Simulation summary

Compound, System, Method, Remark, Result
aqueous cleavage of the Si-O bond of Si(CH2SiH3)(OH)2-OSiH3 (a cluster model of a low-k film or a silane's monolayer) by OH⁻, "associative attack at 1 molar etchant, with 3 more water molecules included explicitly", LC-ωPBE-D3(BJ)/SMD//B3LYP-D4, this method missed its lab check, Gibbs energy of activation at 25 °C taken as the largest increase from the reactants or any preceding minimum 69.5 kJ mol⁻¹; base-10 logarithm of the per-bond Eyring rate in s⁻¹ at 25 °C and an etchant concentration of 1 mol L⁻¹ 0.6
HF-mediated Si–O bond scission in the SiO2 model cluster Si(OH)3-OSiH3 in water, "associative attack at 1 molar etchant, with 4 more water molecules included explicitly", r²SCAN-D4/SMD//B3LYP-D4, this method missed its lab check, Gibbs energy of activation at 25 °C taken as the largest increase from the reactants or any preceding minimum 48.5 kJ mol⁻¹; base-10 logarithm of the per-bond Eyring rate in s⁻¹ at 25 °C and an etchant concentration of 1 mol L⁻¹ 4.3
H3PO4 attack in water that cleaves the Si–O bond of SiF3-OAs(OH)2 (a molecular model of arsenic-doped oxide), "associative attack at 1 molar etchant, with 3 more water molecules included explicitly", LC-ωPBE-D3(BJ)/SMD//B3LYP-D4, this method missed its lab check, Gibbs energy of activation at 25 °C taken as the largest increase from the reactants or any preceding minimum 43.4 kJ mol⁻¹; base-10 logarithm of the per-bond Eyring rate in s⁻¹ at 25 °C and an etchant concentration of 1 mol L⁻¹ 5.2
the aqueous oxidation of the In-P bond of InCl2(H2O)-PH2 (a cluster model of InP) by H2O2, "3 further explicit waters, etchant at 1 mol/L, an alternative to the lowest path found, multistep oxidation", r²SCAN-D4/SMD//B3LYP-D4, "this method missed its lab check; the metal has fewer neighbors than in many solids, so may react far more easily than its film; the metal may hold too few waters; ωB97M-V's barriers on metals are below measured ones", Gibbs energy of activation at 25 °C taken as the largest increase from the reactants or any preceding minimum 60.7 kJ mol⁻¹
aqueous-phase scission of the Si-O linkage by HF2⁻ in the Si(CH3)3-OH cluster representing an organosilicate low-κ dielectric, "direct reaction in 1 M etchant without forming an adduct, 3 extra explicit solvent waters", LC-ωPBE-D3(BJ)/SMD//B3LYP-D4, this method missed its lab check, Gibbs energy of activation at 25 °C taken as the largest increase from the reactants or any preceding minimum 82.4 kJ mol⁻¹; base-10 logarithm of the per-bond Eyring rate in s⁻¹ at 25 °C and an etchant concentration of 1 mol L⁻¹ -1.6
aqueous-phase scission of the Si-C linkage by OH⁻ in the SiF3-CH3 cluster representing an organosilicate low-κ dielectric, "associative attack at 1 molar etchant, with 3 more water molecules included explicitly", ωB97M-V/SMD//B3LYP-D4, this method missed its lab check, Gibbs energy of activation at 25 °C taken as the largest increase from the reactants or any preceding minimum 140.0 kJ mol⁻¹; base-10 logarithm of the per-bond Eyring rate in s⁻¹ at 25 °C and an etchant concentration of 1 mol L⁻¹ -11.7; Eyring log(k2/M⁻¹ s⁻¹) per bond at 25 °C and infinite dilution -3.5
the aqueous cleavage of the Al-F bond of AlF2(H2O)3-F by HF, "3 further explicit waters, etchant at 1 mol/L, a path on which the metal first binds the new group", PBE0-D3(BJ)/SMD//B3LYP-D4, this method missed its lab check; ωB97M-V's barriers on metals are below measured ones, Gibbs energy of activation at 25 °C taken as the largest increase from the reactants or any preceding minimum 36.8 kJ mol⁻¹; base-10 logarithm of the per-bond Eyring rate in s⁻¹ at 25 °C and an etchant concentration of 1 mol L⁻¹ 6.4
"the aqueous cleavage of the Si-N bond of Si(OH)-NH at a corner of the cage Si4(NH)6, whose other corners bear H (a cluster model of silicon nitride) by water", "3 further explicit waters, in pure water, direct path with no adduct", ωB97M-V/SMD//B3LYP-D4, this method missed its lab check; ωB97M-V's Si-N barriers are far below those from measured etch rates, "Gibbs energy of activation at 25 °C taken as the largest increase from the reactants or any preceding minimum 57.5 kJ mol⁻¹; log₁₀(k_TST/s⁻¹) per bond (pure H₂O, 25 °C) 2.7"
aqueous-phase H2O2 oxidation of the Si-Si bond in a SiH(GeH3)(SiH3)-SiH3 cluster representing SiGe, "microsolvated by 3 additional H2O, c(etchant) = 1 mol/L, oxidation in multiple steps", r²SCAN-D4/SMD//B3LYP-D4, this method missed its lab check, Gibbs energy of activation at 25 °C taken as the largest increase from the reactants or any preceding minimum 89.1 kJ mol⁻¹; base-10 logarithm of the per-bond Eyring rate in s⁻¹ at 25 °C and an etchant concentration of 1 mol L⁻¹ -2.8
the aqueous cleavage of the Ge-Si bond of GeH2(SiH3)-SiH3 (a cluster model of SiGe) by H3PO4, "3 further explicit waters, etchant at 1 mol/L, direct path with no adduct", r²SCAN-D4/SMD//B3LYP-D4, this method missed its lab check; ωB97M-V's barriers for Ge and SiGe are far above those from measured etch rates, Gibbs energy of activation at 25 °C taken as the largest increase from the reactants or any preceding minimum 175.5 kJ mol⁻¹; base-10 logarithm of the per-bond Eyring rate in s⁻¹ at 25 °C and an etchant concentration of 1 mol L⁻¹ -18.0
"the aqueous cleavage of the In-O bond of In(OH)2(H2O)-OGa(OH)2(H2O) (a cluster model of an oxide of In, Ga, Zn or Sn, such as IGZO or ITO) by HF with H3O⁺", "3 further explicit waters, etchant at 1 mol/L, its parts already together, an alternative to the lowest path found, a path on which the metal first binds the new group", r²SCAN-D4/SMD//B3LYP-D4, "this method missed its lab check; the metal has fewer neighbors than in many solids, so may react far more easily than its film; the metal may hold too few waters; ωB97M-V's barriers on metals are below measured ones; forms with a further bridge, which can be much lower, were left out", Gibbs energy of activation at 25 °C taken as the largest increase from the reactants or any preceding minimum 56.0 kJ mol⁻¹
the aqueous cleavage of the Ga-N bond of GaCl2(H2O)-NH2 (a cluster model of GaN) by HBr, "3 further explicit waters, etchant at 1 mol/L, its parts already together, a path on which the metal first binds the new group", LC-ωPBE-D3(BJ)/SMD//B3LYP-D4, "this method missed its lab check; the metal has fewer neighbors than in many solids, so may react far more easily than its film; the metal may hold too few waters; ωB97M-V's barriers on metals are below measured ones", "Gibbs energy of activation at 25 °C taken as the largest increase from the reactants or any preceding minimum 55.4 kJ mol⁻¹; log₁₀(k_TST/s⁻¹) per bond (25 °C, [preassociated etchant] = 1 M) 3.1"
HCl-mediated Si–Ge bond scission in the SiGe model cluster SiH2(GeH3)-GeH3 in water, "reactants plus 3 explicit H2O, preformed etchant complex conc. 1 M, direct non-adduct route", ωB97M-V/SMD//B3LYP-D4, "this method missed its lab check; rough, as its top isn't a saddle; ωB97M-V's barriers for Ge and SiGe are far above those from measured etch rates", "Gibbs energy of activation at 25 °C taken as the largest increase from the reactants or any preceding minimum 111.2 kJ mol⁻¹; log₁₀(k_TST/s⁻¹) per bond (25 °C, [preassociated etchant] = 1 M) -6.7"
oxidation of the Si–C bond in SiF3-CH3 (a cluster model of a low-k organosilicate dielectric) by aqueous H2O2, "microsolvated by 3 additional H2O, c(etchant) = 1 mol/L, oxidation in multiple steps", r²SCAN-D4/SMD//B3LYP-D4, this method missed its lab check, Gibbs energy of activation at 25 °C taken as the largest increase from the reactants or any preceding minimum 79.5 kJ mol⁻¹; base-10 logarithm of the per-bond Eyring rate in s⁻¹ at 25 °C and an etchant concentration of 1 mol L⁻¹ -1.1
"reaction Si(OH)3-OGa(OH)2(H2O) + OH⁻ (aqueous Si–O cleavage, Ga silicate cluster model)", "microsolvated by 3 extra waters, 1 mol/L etchant, associative route, not the most favorable path found", ωB97M-V/SMD//B3LYP-D4, "this method missed its lab check; the metal has fewer neighbors than in many solids, so may react far more easily than its film; the metal may hold too few waters; forms with a further bridge, which can be much lower, were left out", Gibbs energy of activation at 25 °C taken as the largest increase from the reactants or any preceding minimum 106.8 kJ mol⁻¹
"Si-C bond breaking in the Si(OH)3-CH2SiH3 model cluster for SiC or SiCO (etchant: H3PO4, solvent: water)", "plus 3 explicit H2O, etchant conc. 1 M, proceeding directly with no adduct on a path other than the lowest found", PBE0-D3(BJ)/SMD//B3LYP-D4, this method missed its lab check, Gibbs energy of activation at 25 °C taken as the largest increase from the reactants or any preceding minimum 151.5 kJ mol⁻¹
aqueous Si-N scission with F⁻ as the etching species (Si(OH)3-NHSi(CH3)3 cluster for SiCN), "associative attack at 1 molar etchant, with 3 more water molecules included explicitly", PBE0-D3(BJ)/SMD//B3LYP-D4, this method missed its lab check; ωB97M-V's Si-N barriers are far below those from measured etch rates, Gibbs energy of activation at 25 °C taken as the largest increase from the reactants or any preceding minimum 66.5 kJ mol⁻¹; base-10 logarithm of the per-bond Eyring rate in s⁻¹ at 25 °C and an etchant concentration of 1 mol L⁻¹ 1.1
aqueous cleavage of the Si-O bond of Si(CH2SiH3)(OH)2-OSiH3 (a cluster model of a low-k film or a silane's monolayer) by HF2⁻, "microsolvated by 3 extra waters, 1 mol/L etchant, associative route, not the most favorable path found", PBE0-D3(BJ)/SMD//B3LYP-D4, this method missed its lab check, Gibbs energy of activation at 25 °C taken as the largest increase from the reactants or any preceding minimum 86.8 kJ mol⁻¹
the aqueous cleavage of the Si-O bond of Si(OH)F2-OSiH3 (a cluster model of SiO2) by H2PO4⁻, "3 further explicit waters, etchant at 1 mol/L, associative path", r²SCAN-D4/SMD//B3LYP-D4, this method missed its lab check, Gibbs energy of activation at 25 °C taken as the largest increase from the reactants or any preceding minimum 31.1 kJ mol⁻¹; base-10 logarithm of the per-bond Eyring rate in s⁻¹ at 25 °C and an etchant concentration of 1 mol L⁻¹ 7.3
reaction of Si(NHSiH3)2F-NHSiH3 (Si3N4 cluster model) with two HF in water to break the Si–N bond, "associative mechanism, not the lowest pathway located, 3 additional explicit waters, preformed etchant complex at 1 mol/L", LC-ωPBE-D3(BJ)/SMD//B3LYP-D4, this method missed its lab check; ωB97M-V's Si-N barriers are far below those from measured etch rates, Gibbs energy of activation at 25 °C taken as the largest increase from the reactants or any preceding minimum 49.7 kJ mol⁻¹
aqueous-phase B–O hydrolysis of the borosilicate glass model BF2–OSi(OH)3 with H3O⁺ as the acid, "microsolvated by 3 extra waters, 1 mol/L etchant, associative route, not the most favorable path found", LC-ωPBE-D3(BJ)/SMD//B3LYP-D4, "this method missed its lab check; probably too high, as the hydronium must stay beside the bond", Gibbs energy of activation at 25 °C taken as the largest increase from the reactants or any preceding minimum 57.1 kJ mol⁻¹
the aqueous cleavage of the Si-C bond of Si(OH)3-CH2SiH3 (a cluster model of SiC or SiCO) by HF, "no further explicit waters, etchant at 1 mol/L, a second alternative to the lowest path found, dissociative path", ωB97M-V/SMD//B3LYP-D4, this method missed its lab check, Gibbs energy of activation at 25 °C taken as the largest increase from the reactants or any preceding minimum 162.7 kJ mol⁻¹
the aqueous cleavage of the Ge-H bond of GeH(GeH3)2-H (a cluster model of germanium) by HF, "4 further explicit waters, etchant at 1 mol/L, direct path with no adduct", r²SCAN-D4/SMD//B3LYP-D4, this method missed its lab check; ωB97M-V's barriers for Ge and SiGe are far above those from measured etch rates, Gibbs energy of activation at 25 °C taken as the largest increase from the reactants or any preceding minimum 125.8 kJ mol⁻¹; base-10 logarithm of the per-bond Eyring rate in s⁻¹ at 25 °C and an etchant concentration of 1 mol L⁻¹ -9.2
aqueous oxidation of the Ge-Ge bond of Ge(GeH3)(SiH3)(OH)-GeH3 (a cluster model of SiGe) by peracetic acid, "oxidation by a one-step mechanism, 1 mol dm⁻³ etchant, 3 explicit water molecules added", ωB97M-V/SMD//B3LYP-D4, "this method missed its lab check; B3LYP-D4 and ωB97M-V disagree, so the saddle may be misplaced; probably too high, as this functional overestimates saddles with a long O-O bond; ωB97M-V's barriers for Ge and SiGe are far above those from measured etch rates", Gibbs energy of activation at 25 °C taken as the largest increase from the reactants or any preceding minimum 131.6 kJ mol⁻¹; base-10 logarithm of the per-bond Eyring rate in s⁻¹ at 25 °C and an etchant concentration of 1 mol L⁻¹ -10.3; Eyring log(k2/M⁻¹ s⁻¹) per bond at 25 °C and infinite dilution -10.3